Calculated properties

Formula	Space group	System	Theory	Remark	Result
shorted metal-ferroelectric-metal structure of Pca2_1 Hf0.5Zr0.5O2(001) with Ti-terminated TiN(111) as top and bottom electrodes	-	8 cation planes thick, ordered alloy, rock-salt TiN strained to fit the film, abrupt single-domain model, polarization counted from cubic fluorite, with Ru in place of the metal of the electrode's first plane at its top interface, at the top electrode	LDA on r2SCAN+rVV10 geometries	the same calculation in r2SCAN+rVV10 missed its lab check; includes any change in the interface's bonding	Φn(P away from electrode) − Φn(P toward electrode) -1.23 eV
hydroxylated w-ZnO(10-10), 3.0 OH_t + 3.0 OH_b + 3.0 H2O per nm²	-	surface O atom (bonded to Zn, and to Si of the adsorbate; accepting 2 H bonds from O; 0.1 Å above the adsorbate-free surface's top heavy atom) beside the adsorbed product of the step O-H* + SiH2Cl2 → O-SiH2Cl* + HCl, adsorbate coverage of 0.75 per nm²	HSE06 ΔSCF on r2SCAN+rVV10 geometries	its lab check passed, but had no case like this; the product may have lower forms	binding energy Eb of the oxygen 1s level with respect to the vacuum level of the surface without adsorbates (calibrated to one measured line) 535.73 eV; ΔEB(O 1s) relative to the substrate line 0.78 eV
protolysis reaction IrCl3(g) + CH3CH(CH3)OH(g) → Ir(CH3CH(CH3)O)Cl2(g) + HCl(g)	-	-	ωB97X-D3(BJ)	-	Ir–Cl interatomic distance for the bond that reacts in the first reactant 2.18 Å; Ir–Cl Mayer bond order in the first reactant (reacting bond) 1.14; Hirshfeld partial charge on the Ir atom of the first reactant 0.28 e; length of the hydrogen–oxygen bond that reacts in the second reactant 0.96 Å; H-O Mayer BO (reacting bond, reactant 2) 0.98
bixbyite In2O3	Ia-3	N on O's site, net spin 1 μB at charge 0 and 0 μB at charge -1	DD-r2SCAN	-	offset ΔQ of the potential energy curve minima for charge states 0 and -1 2.69 amu^½ Å; largest atomic displacement between the 0 and -1 charge states 0.22 Å